formula  space group  system  method  remark  result  experiment
CoPt₃  I4/mmm  -  r2SCAN  -  unit-cell edge length a 3.863 Å; length of lattice vector c 7.752 Å; ρ_calc 18.50 g/cm^3; mean nearest-neighbor separation 2.731 Å; minimum interatomic distance 2.731 Å  -
Ca₂Nb₃O₈  C2/m  neutral point defect V_Nb (site 2 of 2), 26-atom cell  r2SCAN  doubtful: a missing or small moment may come from starting with too little spin, or none  electronic DOS in a window of about ±0.4 eV centered on the Fermi energy 0.098 states/eV per atom  -
YZr2Zn  P4mm  (110) surface, 9.3 Å film  BEEF-vdW  -  electronic DOS in a window of about ±0.2 eV centered on the Fermi energy 1.415 states/eV per atom  -
ordered K₁.₅Na₀.₅PO₃F  P-3m1  neutral point defect Liᵢ, 28-atom cell, from the pure elements  PBEsol  -  E_form 1.63 eV  -
Al2TeSe4  I4/m  -  sX-LDA  -  mean atomic volume 24.6 A^3/atom  -
LaRh₂Zn₅  Immm  -  r²SCAN+D3(BJ)  -  E_form -0.42 eV atom⁻¹  -
K2Cr2O7  C2/c  neutral O vacancy (site 4 of 4), 44-atom cell  r²SCAN+rVV10  -  total spin magnetic moment of the cell 2 μB; highest spin moment of any atom 1.419 μB  -
Ti2Zr2MoC5  R3m  neutral Ti-on-Zr antisite (site 1 of 2), 40-atom cell  r²SCAN+D3(BJ)  -  electronic DOS in a window of about ±0.4 eV centered on the Fermi energy 0.233 states/eV per atom  -
HfTi3C2N2  P4mm  Mn substituting for Ti (site 1 of 3), 1 in 12  HISS  -  total spin magnetic moment of the cell 3.948 μB; highest spin moment of any atom 4.252 μB  -
nickel(IV) oxide  P6₃mc  2D slab, 2 layers  PET-MAD-S 1.6+D3(BJ) (machine-learned potential)  -  cleaving energy 0.32 J m-2  -
calcium indium oxide  Cmcm  neutral point defect V_Ca, 28-atom cell  DD-RSH-CAM  doubtful  computed largest energy gap near the Fermi level 1.868 eV  undoped CaIn2O4 (Pnma): band gap = 3.2 eV (powder, approximate, RuO2-loaded photocatalyst)
Fe3As  Pm-3n  -  r²SCAN+rVV10  -  electronic DOS in a window of about ±0.4 eV centered on the Fermi energy 0.545 states/eV per atom; spin polarisation in the vicinity of the Fermi level -34.67 %; highest spin moment of any atom 2.755 μB  -